Hf2Nb3N5 in No. 166 was studied in r2SCAN meta-GGA, where its density of states N(E) averaged over approximately EF ± 0.2 eV equals 0.387 states/eV per atom. GaNbS2Se2 in No. 10 was studied in PBE+D3(BJ), where its average of the 6 shortest interatomic distances from the Nb site equals 2.504 Å.